Simulation summary

Q: What does GGA-PBEsol give for CaNb2Ru3 (P4/mmm)?
A: The C33 is 205.2 GPa, the C44 is 60.04 GPa, the Drude ħω_p (rms average over x, y and z) is 2.506 eV, the ħω_p,ab is 2.560 eV, the ħω_p,c is 2.395 eV and the direction-averaged ρλ is 31.61 10⁻¹⁶ Ω m².

Task: estimate the r²SCAN result for TiRhAs (F-43m).
Answer: heat of formation -1.02 eV atom⁻¹

Q: What does HSE give for Zn4SeTe3 (P3m1)?
A: The C13 is 27.19 GPa, the C33 is 100.5 GPa, the C44 is 20.63 GPa, the Poisson's ratio (Hill) is 0.289, the polycrystalline P-wave velocity is 3.894 km s⁻¹ and the polycrystalline transverse sound velocity is 2.119 km s⁻¹.

Task: estimate the HSE result for Sc2AlN (P63/mmc).
Answer: heat of formation -1.23 eV atom⁻¹